LiTaSe<sub>3</sub> (R-3c, #167) | revTPSS (remark: doubtful) | density of states within about 0.2 eV of the Fermi level: 0.093 states/eV per atom
bismuth chloride (BiCl<sub>3</sub>), 2D form | DFT-PBE | electron affinity: 4.44 eV
ordered Sn<sub>1.5</sub>Ge<sub>0.5</sub>SiN<sub>4</sub> (Pm, #6), external pressure of 6 GPa | DFT-r2SCAN (remark: doubtful: the cell may not be fully relaxed) | lattice constant a: 7.955 Å | lattice constant c: 8.253 Å | density: 5.488 g/cm³ | shortest distance from Si to its first shell of neighbours: 1.702 Å | change in volume: -4.291 %
ScTaZnAs (Pmmn) | PET-OMAD-S (machine-learned potential) (remark: without LO-TO splitting) | top optical phonon: 316 cm-1
CaBi<sub>2</sub>SnO<sub>6</sub> (R-3, #148), (0001) biaxial strain, ε = +1.5% | DFT-HSE06 | calculated band gap: 4.14 eV
CsO<sub>3</sub>Cl (R3m, #160), cell parameters taken from RbO<sub>3</sub>Cl | DFT-PBEsol | calculated smallest direct gap: 4.966 eV
YTi2NbO8 (I-4) | DFT-PBE | lowest optical phonon at the zone centre (negative if imaginary): 60.95 cm⁻¹
ordered Sn<sub>0.75</sub>Ge<sub>0.75</sub>Si<sub>1.5</sub>N<sub>4</sub> (P1, #1), (010) biaxial strain, ε = -2.25% | DFT-r2SCAN | strain normal to the (010) plane: 1.855 %
Bi2SeTe2, sheet | DFT-PBEsol (remark: doubtful) | electron affinity: 4.37 eV
MoRhAl (Pmmm) | SevenNet-0 (machine-learned potential) | energy of formation: 0.03 eV/atom
Mo2SSe2Te (P3m1), +1.5% biaxial strain in the (0001) plane, other dimensions held | DFT (LDA) | lowest optical phonon at the zone centre (negative if imaginary): 26.05 cm⁻¹
ordered Cd<sub>0.2</sub>Mg<sub>0.8</sub>S<sub>0.2</sub>Se<sub>0.8</sub> (Imm2, #44) | PET-MAD-S 1.6 (machine-learned potential) | shear modulus (Hill average): 17.69 GPa | Young's modulus (Hill average): 47.43 GPa | Poisson's ratio (Hill average): 0.341 | longitudinal speed of sound in a polycrystal: 4.538 km/s | transverse speed of sound in a polycrystal: 2.232 km/s | elastic Debye temperature: 251.7 K
HfMoN<sub>2</sub> (P-3m1, #164), (0001) biaxial strain, ε = -3% | DFT-PBE | strain normal to the (0001) plane: 1.500 %
Ge2Sb2Se2Te3 (Cm), +1% uniaxial strain along [100] | vdW-DF-cx (remark: doubtful: the gap is so narrow that the bands may be crossed or inverted) | calculated smallest direct gap: 0.139 eV
SbAlSe2Te, sheet | DFT-HSE06 | calculated smallest direct gap: 1.119 eV
hexagonal lanthanum oxide (P-3m1, #164), sheared by +6.75% between the [1-100] and [11-20] axes | WC | calculated smallest direct gap: 3.904 eV; vs measured: La2O3 (C-form, Ia-3): optical gap 5.6 eV (film, onset of strong absorption, UV absorption edge)